Computed values

KGePo₃ (space group #2) by r2SCAN+rVV10 -> calculated minimum direct band gap 0.59 eV, calculated SOC-corrected band gap 0.33 eV
silver sesquioxide (space group #43) by r2SCAN shifted to the HSE06 gap -> calculated absorption threshold measured from the band-gap energy 0.25 eV, optical absorption edge at 10 μm⁻¹ (direct transitions only) 2.29 eV, direct absorption coefficient at 589 nm 2.9 per μm, ideal solar cell efficiency η (thickness L = 0.5 μm, direct absorption) 19.2 %
PtGe3P2 (space group P1) by DFT (r2SCAN) -> platinum 5d occupation number per atom 8.8, Pt 5d-band center vs. VBM (occupied states) -4.30 eV, germanium 4s occupation number per atom 1.4, Ge 4s-band center vs. VBM (occupied states) -8.85 eV, germanium 4p occupation number per atom 2.6, Ge 4p-band center vs. VBM (occupied states) -4.08 eV
V2Al5Ge5 (space group Cmcm) by DFT (r2SCAN) -> second-order elastic constant C44 70.8 GPa, second-order elastic constant C55 72.7 GPa, second-order elastic constant C66 73.5 GPa
BeLuTlF₆ (space group #11) by DFT (r2SCAN) -> lutetium 4f occupation number per atom 14, Lu 4f-band center vs. VBM (occupied states) -1.18 eV, fluorine 2p occupation number per atom 5.6, F 2p-band center vs. VBM (occupied states) -2.91 eV
La2NiZnC (space group P4/mmm) by DFT (r2SCAN) -> electric field gradient Vzz at C -2.93 ×10²¹ V/m², (Vxx − Vyy)/Vzz at the C site 0.00
In₃Y₂Ca (space group #123) by DFT (r2SCAN) -> density of states at the Fermi level 0.57 per eV per atom
Ga₂RbCsBr₈ (space group #148) by hybrid DFT (HSE06) -> calculated minimum direct band gap 4.93 eV, calculated SOC-corrected band gap 4.77 eV, calculated smallest direct gap including spin–orbit coupling (SOC) 4.77 eV